Formula & Case & Functional & Remark & Result \\
\hline
Cl⁻ binding to [AuCl2(H2O)2]⁺ in water (giving [AuCl3(H2O)] + H2O) & - & r2SCAN-D4/SMD//B3LYP-D4 with no outer waters & the same calculation in ωB97M-V/SMD missed its lab check; the method's mean absolute error on like measurements is 8.8 log units & log10 of the binding constant at 25 °C 20.0 \\
[Cu(H2O)6]²⁺(aq) + C6H5N3(aq) ⇌ [Cu(C6H5N3)(H2O)5]²⁺(aq) + H2O & ligand, in any protonation state: benzotriazole & ωB97M-V/SMD//B3LYP-D4 with no outer waters & this method missed its lab check; the method's mean absolute error on like measurements is 8.1 log units; a structure keeps a stray imaginary mode & log10 of the binding constant at 25 °C 2.6; standard Gibbs energy of reaction at 25 °C -14.7 kJ/mol \\
formation of dissolved [Mg(HPO4)(H2O)5] from [Mg(H2O)6]²⁺ and HPO4²⁻ in water with release of H2O & ligand, in any protonation state: phosphate & PBE0-D3(BJ)/SMD//B3LYP-D4 with 12 explicit outer waters & the same calculation in ωB97M-V/SMD missed its lab check; the method's mean absolute error on like measurements is 2.2 log units & log10 of the binding constant at 25 °C 4.4 \\
[Co(H2O)6]³⁺ + C2H2N3⁻ ⇌ [Co(C2H3N3)(OH)(H2O)4]²⁺ + H2O in water & ligand, in any protonation state: 1,2,4-triazole & PBE0-D3(BJ)/SMD//B3LYP-D4 with no outer waters & the same calculation in ωB97M-V/SMD missed its lab check; the method's mean absolute error on like measurements is 8.8 log units & log10 of the binding constant at 25 °C 28.2 \\
ligand exchange in water (C2H6O2 + [Fe(H2O)6]³⁺ ⇌ [Fe(C2H6O2)(H2O)4]³⁺ + 2 H2O) & ligand, in any protonation state: ethylene glycol & ωB97M-V/SMD//B3LYP-D4 with no outer waters & this method missed its lab check; the method's mean absolute error on like measurements is 8.1 log units & log10 of the binding constant at 25 °C 0.7; standard Gibbs energy of reaction at 25 °C -3.8 kJ/mol \\
binding of the C2H4NO2⁻ anion to [Pd(H2O)4]²⁺ yielding [Pd(C2H4NO2)(H2O)2]⁺ + 2 H2O in water & ligand, in any protonation state: glycinate & PBE0-D3(BJ)/SMD//B3LYP-D4 with no outer waters & the same calculation in ωB97M-V/SMD missed its lab check; the method's mean absolute error on like measurements is 8.8 log units; a structure keeps a stray imaginary mode & log10 of the binding constant at 25 °C 30.0 \\
ligand exchange [Pt(H2O)4]²⁺ + C3H2O4²⁻ ⇄ [Pt(C3H2O4)(H2O)2]⁰ + 2 H2O in aqueous medium & ligand, in any protonation state: malonate & DLPNO-CCSD(T)/CBS//B3LYP-D4 plus ωB97M-V/SMD solvation with no outer waters & the same calculation in ωB97M-V/SMD missed its lab check; the method's mean absolute error on like measurements is 9.5 log units; a structure keeps a stray imaginary mode & log10 of the binding constant at 25 °C 29.0 \\
the aqueous equilibrium [Cu(H2O)6]²⁺ + C3H3N2⁻ ⇌ [Cu(C3H4N2)(OH)(H2O)3]⁺ + 2 H2O & ligand, in any protonation state: imidazole & PBE0-D3(BJ)/SMD//B3LYP-D4 with no outer waters & the same calculation in ωB97M-V/SMD missed its lab check; the method's mean absolute error on like measurements is 8.8 log units & log10 of the binding constant at 25 °C 19.6 \\
[Co(H2O)6]²⁺(aq) + C7H6N2(aq) ⇌ [Co(C7H6N2)(H2O)5]²⁺(aq) + H2O & ligand, in any protonation state: benzimidazole & PBE0-D3(BJ)/SMD//B3LYP-D4 with 12 explicit outer waters & the same calculation in ωB97M-V/SMD missed its lab check; the method's mean absolute error on like measurements is 2.2 log units & log10 of the binding constant at 25 °C 3.8 \\
ligand exchange [Co(H2O)6]²⁺ + C4H4O5²⁻ ⇄ [Co(C4H4O5)(H2O)3]⁰ + 3 H2O in aqueous medium & ligand, in any protonation state: L-malate & ωB97M-V/SMD//B3LYP-D4 with no outer waters & this method missed its lab check; the method's mean absolute error on like measurements is 8.1 log units & log10 of the binding constant at 25 °C 13.9; standard Gibbs energy of reaction at 25 °C -79.3 kJ/mol \\
ligand exchange [Au(H2O)2]⁺ + C2H8N2 → [Au(C2H9N2)(OH)]⁺ + H2O in water & ligand, in any protonation state: ethylenediamine & r2SCAN-D4/SMD//B3LYP-D4 with 12 explicit outer waters & the same calculation in ωB97M-V/SMD missed its lab check; the method's mean absolute error on like measurements is 1.9 log units; a structure keeps a stray imaginary mode & log10 of the binding constant at 25 °C 16.2 \\
[Bi(H2O)8]³⁺(aq) + C2O4²⁻(aq) ⇌ [Bi(C2O4)(H2O)6]⁺(aq) + 2 H2O & ligand, in any protonation state: oxalate & PBE0-D3(BJ)/SMD//B3LYP-D4 with no outer waters & the same calculation in ωB97M-V/SMD missed its lab check; the method's mean absolute error on like measurements is 8.8 log units & log10 of the binding constant at 25 °C 19.7 \\
[Al(H2O)6]³⁺ + HO2⁻ ⇌ [Al(HO2)(H2O)5]²⁺ + H2O in water & ligand, in any protonation state: peroxide & DLPNO-CCSD(T)/CBS//B3LYP-D4 plus ωB97M-V/SMD solvation with no outer waters & the same calculation in ωB97M-V/SMD missed its lab check; the method's mean absolute error on like measurements is 9.5 log units & log10 of the binding constant at 25 °C 19.2 \\
ligand substitution in water ([Ga(C2O4)(H2O)4]⁺ + C2O4²⁻ ⇄ [Ga(C2O4)2(H2O)2]⁻ + 2 H2O) & ligand, in any protonation state: oxalate & ωB97M-V/SMD//B3LYP-D4 with 12 explicit outer waters plus a DLPNO-CCSD(T) correction found without them & the same calculation in ωB97M-V/SMD missed its lab check; the method's mean absolute error on like measurements is 2.3 log units & log10 of the binding constant at 25 °C 7.4 \\
formation of [TiCl2(H2O)4]⁺ from [TiCl(H2O)5]²⁺ and Cl⁻ in water with loss of H2O & - & ωB97M-V/C-PCM//B3LYP-D4 with no outer waters & the same calculation in ωB97M-V/SMD missed its lab check & log10 of the binding constant at 25 °C 7.8 \\
[Ru(H2O)6]³⁺(aq) + C4H4O5²⁻(aq) ⇌ [Ru(C4H4O5)(H2O)4]⁺(aq) + 2 H2O & ligand, in any protonation state: L-malate & ωB97M-V/SMD//B3LYP-D4 with no outer waters & this method missed its lab check; the method's mean absolute error on like measurements is 8.1 log units & log10 of the binding constant at 25 °C 28.5; standard Gibbs energy of reaction at 25 °C -162.8 kJ/mol \\
ligand exchange [Ni(H2O)6]²⁺ + C2H6O7P2²⁻ ⇄ [Ni(C2H6O7P2)(H2O)4]⁰ + 2 H2O in aqueous medium & ligand, in any protonation state: 1-hydroxyethane-1,1-diphosphonate & ωB97M-V/SMD//B3LYP-D4 with 12 explicit outer waters & this method missed its lab check; the method's mean absolute error on like measurements is 1.8 log units & log10 of the binding constant at 25 °C 7.7; standard Gibbs energy of reaction at 25 °C -44.0 kJ/mol \\
the aqueous equilibrium [Ru(H2O)6]³⁺ + CN⁻ ⇌ [Ru(CN)(H2O)5]²⁺ + H2O & ligand, in any protonation state: cyanide & ωB97M-V/SMD//B3LYP-D4 with no outer waters & this method missed its lab check; the method's mean absolute error on like measurements is 8.1 log units & log10 of the binding constant at 25 °C 26.4; standard Gibbs energy of reaction at 25 °C -150.4 kJ/mol \\
ligand exchange [Sr(H2O)9]²⁺ + SO4²⁻ ⇄ [Sr(SO4)(H2O)7]⁰ + 2 H2O in aqueous medium & ligand, in any protonation state: sulfate & PBE0-D3(BJ)/SMD//B3LYP-D4 with 12 explicit outer waters & the same calculation in ωB97M-V/SMD missed its lab check; the method's mean absolute error on like measurements is 2.2 log units & log10 of the binding constant at 25 °C 2.2 \\
[Co(H2O)6]³⁺(aq) + C3H2O4²⁻(aq) ⇌ [Co(C3H2O4)(H2O)4]⁺(aq) + 2 H2O & ligand, in any protonation state: malonate & PBE0-D3(BJ)/SMD//B3LYP-D4 with 12 explicit outer waters & the same calculation in ωB97M-V/SMD missed its lab check; the method's mean absolute error on like measurements is 2.2 log units; a structure keeps a stray imaginary mode & log10 of the binding constant at 25 °C 15.8 \\
ligand substitution in aqueous medium according to [Cu(H2O)4]⁺ + C7H5O2⁻ → [Cu(C7H5O2)(H2O)2] + 2 H2O & ligand, in any protonation state: benzoate & ωB97M-V/SMD//B3LYP-D4 with no outer waters & this method missed its lab check; the method's mean absolute error on like measurements is 8.1 log units & log10 of the binding constant at 25 °C 6.2; standard Gibbs energy of reaction at 25 °C -35.5 kJ/mol \\
formation of [CoCl2(H2O)4]⁺ from [CoCl(H2O)5]²⁺ and Cl⁻ in water with loss of H2O & - & ωB97M-V/SMD//B3LYP-D4 with 12 explicit outer waters plus a DLPNO-CCSD(T) correction found without them & the same calculation in ωB97M-V/SMD missed its lab check; the method's mean absolute error on like measurements is 2.3 log units; a large T1 diagnostic & log10 of the binding constant at 25 °C 0.1 \\
binding of the C2H3O2⁻ anion to [Pb(H2O)6]²⁺ yielding [Pb(C2H3O2)(H2O)3]⁺ + 3 H2O in water & ligand, in any protonation state: acetate & DLPNO-CCSD(T)/CBS//B3LYP-D4 plus ωB97M-V/SMD solvation with no outer waters & the same calculation in ωB97M-V/SMD missed its lab check; the method's mean absolute error on like measurements is 9.5 log units & log10 of the binding constant at 25 °C 11.5 \\
[La(H2O)9]³⁺ + C2H3O2⁻ ⇌ [La(C2H3O2)(H2O)8]²⁺ + H2O in water & ligand, in any protonation state: acetate & r2SCAN-D4/SMD//B3LYP-D4 with no outer waters & the same calculation in ωB97M-V/SMD missed its lab check; the method's mean absolute error on like measurements is 8.8 log units & log10 of the binding constant at 25 °C 6.4 \\